* glassy Al–Ba–Si–Sr–O–N (23 at.% Al, 10.6 at.% Ba, 6.8 at.% Si, 2.1 at.% Sr, 50.5 at.% O and 6.9 at.% N): r2SCAN+rVV10 (remark: a learned potential made the glass) Cahill-Pohl minimum thermal conductivity at 300 K 0.89 W/(m K), Cahill-Pohl minimum thermal conductivity at high temperature 1.0 W/(m K), longitudinal speed of sound 5.27 km/s, transverse speed of sound 2.81 km/s
* amorphous As43Ge27Te30: r2SCAN+rVV10 (remark: a learned potential made the glass; its conductivities tend to be high) Cahill-Pohl minimum thermal conductivity at 300 K 0.32 W/(m K), Cahill-Pohl minimum thermal conductivity at high temperature 0.33 W/(m K), longitudinal speed of sound 2.63 km/s, transverse speed of sound 1.46 km/s